TASK predicts that interstitial H in the SiO2/Si(110) interface region (distance to interface 2 = 5.2 Å, in a-SiO2, CN(O) = 1 at q = +1, CN(Si) = 1 at q = -1) (remark: one site in one model; a metastable level in HSE06; a lower state of another sort isn't counted; its depth differs with its charge; the same calculation in HSE06 missed its lab check) has a 0/-1 trap level above the silicon valence band edge of 0.35 eV. TASK gives interstitial H in the Si3N4/Si(001) interface region (0.5 Å into Si, measured from interface 1, 1 N bonds (q = +1), 2 Si bonds (q = -1)) (remark: one site in one model; a metastable level in HSE06; the H stays a proton, with its electrons on the stack's own atoms; the same calculation in HSE06 missed its lab check) a 0/-1 trap level above the silicon valence band edge of 0.35 eV. HISS predicts that interstitial H near the interfaces of the Si(110)/SiO2/HfO2 stack (2.7 Å into the amorphous SiO2 from interface 3, the second interface of SiO2 with HfO2, bonded to 1 O at charge +1, bonded to 2 Hf at charge -1) (remark: one site in one model; one charge is only metastable; its depth differs with its charge; the same calculation in HSE06 missed its lab check) has a +1/0 trap level above the silicon valence band edge of 3.70 eV and a 0/-1 trap level above the silicon valence band edge of -1.37 eV. HISS predicts that near-interface O vacancy in Si4O5N2/Si(001) (4.3 Å from interface 1 in a-Si4O5N2, coordinated by 2 Si) (remark: one site in one model; one charge is only metastable; the same calculation in HSE06 missed its lab check) has a +2/0 trap level above the silicon valence band edge of -1.00 eV and a +1/0 trap level above the silicon valence band edge of -2.04 eV.